Within DFT-PBEsol, YPt$_{6}$Sb (space group P4/mmm, No. 123) is found to have a DOS near E$_{F}$ (about ±0.2 eV) of 0.417 states/eV per atom, a modulus of rigidity (Hill average) of 53.50 GPa, an E$_{Hill}$ of 147.8 GPa, a C11 of 313.1 GPa, a C12 of 134.4 GPa and a C13 of 175.8 GPa.

Within DFT (r2SCAN), ordered SnS$_{0.4}$Se$_{0.4}$Te$_{0.2}$ (space group R3m, No. 160) (same cell size and shape as Ge$_{5}$S$_{2}$Se$_{2}$Te) is found to have a DOS near E$_{F}$ (about ±0.2 eV) of 0.158 states/eV per atom.

Within hybrid DFT (HSE06), La2InGa (space group P4/mmm) is found to have a DOS near E$_{F}$ (about ±0.2 eV) of 0.376 states/eV per atom, an average Fermi velocity of 4.913 10⁵ m/s, a modulus of rigidity (Hill average) of 28.09 GPa, an E$_{Hill}$ of 71.69 GPa, a C11 of 72.54 GPa and a C12 of 43.57 GPa.

Within DFT-PBEsol, hexagonal NiS is found to have a DOS near E$_{F}$ (about ±0.2 eV) of 0.599 states/eV per atom.

GaCoF$_{6}$ (space group R$\bar{3}$, No. 148) was studied in DFT (r2SCAN) (remark: doubtful: the run may have ended in a false, metastable or unconverged electronic or spin state), where its DOS near E$_{F}$ (about ±0.2 eV) equals 0.653 states/eV per atom and its spin polarization near E$_{F}$ equals -100 %.

W2NiAl3 (space group R-3m) was studied in hybrid DFT (HSE06), where its DOS near E$_{F}$ (about ±0.2 eV) equals 0.296 states/eV per atom.

La$_{3}$Sn (space group Pm$\bar{3}$m, No. 221) was studied in WC, where its DOS near E$_{F}$ (about ±0.2 eV) equals 1.296 states/eV per atom.

VWRhPt (space group Pmmm, No. 47) was studied in hybrid DFT (HSE06), where its DOS near E$_{F}$ (about ±0.2 eV) equals 0.388 states/eV per atom, its average Fermi velocity equals 7.350 10⁵ m/s, its modulus of rigidity (Hill average) equals 171.4 GPa, its E$_{Hill}$ equals 432.8 GPa, its isotropic Poisson ratio (VRH) equals 0.262 and its polycrystalline longitudinal elastic wave velocity v$_{l}$ equals 5.829 km s⁻¹.

TaHf$_{2}$W$_{3}$ (space group P4/mmm, No. 123) was studied in OFR2, where its DOS near E$_{F}$ (about ±0.2 eV) equals 1.288 states/eV per atom.

Within hybrid DFT (HSE06), Sr$_{3}$GaO (space group Pm$\bar{3}$m, No. 221) is found to have a DOS near E$_{F}$ (about ±0.2 eV) of 0.760 states/eV per atom, a C11 of 35.26 GPa, a C12 of 44.95 GPa and a C44 of 35.22 GPa.

Within MS1, Hf$_{2}$PdAl$_{3}$ (space group R$\bar{3}$m, No. 166) is found to have a DOS near E$_{F}$ (about ±0.2 eV) of 0.821 states/eV per atom.

Ta$_{2}$TiVSi$_{4}$ (space group Pmm2, No. 25) was studied in OFR2, where its DOS near E$_{F}$ (about ±0.2 eV) equals 0.462 states/eV per atom.

Within DFT (r2SCAN), HfV$_{2}$C (space group Cmmm, No. 65) is found to have a DOS near E$_{F}$ (about ±0.2 eV) of 0.709 states/eV per atom, an average Fermi velocity of 3.010 10⁵ m/s, a Drude ħω_p (rms average over x, y and z) of 4.040 eV and a direction-averaged ρλ of 11.62 10⁻¹⁶ Ω m².

Within r²SCAN+SOC, NbZn2Ag (space group P4/mmm) (on the lattice of NbAu2Ag) is found to have a DOS near E$_{F}$ (about ±0.2 eV) of 0.421 states/eV per atom and an average Fermi velocity of 5.872 10⁵ m/s.

HfRuCoGa (space group F-43m) was studied in DFT (r2SCAN), where its DOS near E$_{F}$ (about ±0.2 eV) equals 0.109 states/eV per atom.

Within hybrid DFT (HSE06), Zr$_{2}$PdN (space group R$\bar{3}$m, No. 166) (same cell size and shape as Ti$_{2}$PdN) is found to have a DOS near E$_{F}$ (about ±0.2 eV) of 0.395 states/eV per atom and an average Fermi velocity of 4.560 10⁵ m/s.

Within r²SCAN+D3(BJ)-ATM, V$_{2}$Al (space group Cmcm, No. 63) (P = 3 GPa) is found to have a DOS near E$_{F}$ (about ±0.2 eV) of 0.798 states/eV per atom.

Within vdW-DF3-opt1, Sn$_{2}$Pb$_{3}$Si$_{3}$ (space group R3m, No. 160) is found to have a DOS near E$_{F}$ (about ±0.2 eV) of 0.441 states/eV per atom.

SrZn3In (space group I4mm) was studied in PBEsol+SOC, where its DOS near E$_{F}$ (about ±0.2 eV) equals 0.449 states/eV per atom.

Within DFT (r2SCAN), LaGa$_{4}$ (space group I4/mmm, No. 139) is found to have a DOS near E$_{F}$ (about ±0.2 eV) of 0.324 states/eV per atom, a Drude ħω_p (rms average over x, y and z) of 5.104 eV, an ω$_{p}$ (basal plane) of 5.882 eV, a free-carrier plasma energy in the c direction of 2.992 eV, a direction-averaged ρλ of 17.04 10⁻¹⁶ Ω m² and a ρ$_{0λ}$ within the basal plane of 13.33 10⁻¹⁶ Ω m².

Within hybrid DFT (HSE06), CoNiAg$_{4}$ (space group P4/mmm, No. 123) is found to have a DOS near E$_{F}$ (about ±0.2 eV) of 0.327 states/eV per atom, a spin polarization near E$_{F}$ of -24.80 % and a maximum site-projected spin moment of 2.454 μB.

Ti$_{6}$HfAl (space group P$\bar{6}$m2, No. 187) was studied in optB88-vdW, where its DOS near E$_{F}$ (about ±0.2 eV) equals 0.925 states/eV per atom.

Within rMS-RPBEl, MgYSn$_{2}$ (space group P4/mmm, No. 123) (+2.25% [001]/[110] shear strain) is found to have a DOS near E$_{F}$ (about ±0.2 eV) of 0.460 states/eV per atom, an average Fermi velocity of 7.161 10⁵ m/s, a strain energy per atom of 1.178 meV atom⁻¹ and a stress in shear of 0.656 GPa.

Within DFT (LDA), ordered Ga$_{0.75}$Al$_{0.25}$P$_{0.5}$Sb$_{0.5}$ (space group R3m, No. 160) (same cell size and shape as Ga$_{3}$AlP$_{2}$As$_{2}$) is found to have a DOS near E$_{F}$ (about ±0.2 eV) of 0.062 states/eV per atom.